DFT results

crystal; space group; system; theory; remark; result
LiMoO2; R-3m; temperature: 300; Boltzmann equation in r2SCAN+U; without scattering by spins; "directionally averaged κL at room temperature (BTE, r2SCAN+U) 6.77 W/(m K); lattice thermal conductivity along the least conductive direction at room temperature (r2SCAN+U) 4.34 W/(m K); ratio of the largest to the smallest principal lattice thermal conductivity at room temperature in r2SCAN with a Hubbard U correction 1.8"
FeMg₄Rh₅; P4/mmm, no. 123; -; DFT (r2SCAN); -; formation energy from the elements -0.44 eV atom⁻¹
Cd₂O₈Te₃; P1, no. 1; (1 0 1) facet; DFT (r2SCAN); -; surface energy per unit area 0.29 J m⁻²
ZnGa2SnAs4; I-42m; -; DFT (r2SCAN); -; "volumetric mass density 5.39 g/cm3; ΔE vs. competing phases 5 meV atom⁻¹; atomization energy per atom 3.07 eV atom⁻¹"
BrHfS; R3m, no. 160; -; r2SCAN+rVV10; the magnetic order is undecided; "largest local moment 0.27 μ_B; magnetic polarization J 0.13 T; spin polarization ratio at the Fermi energy (absolute value) 75 %; energy of the lowest non-ferromagnetic order relative to the ferromagnetic state 0.0 meV per magnetic atom"
ordered Hg₀.₇₅Zn₀.₂₅S; P3₁21, no. 152; -; perturbation theory (r2SCAN); -; electronic relative permittivity εel provided to AMSET 8.5
AgCu₂P₆; P2₁/c, no. 14; -; DFT (r2SCAN); -; computed minimum direct band gap 1.00 eV
CSi; Pbca, no. 61; -; hybrid DFT (HSE06); -; total magnetic moment per atom 0.00 μB per atom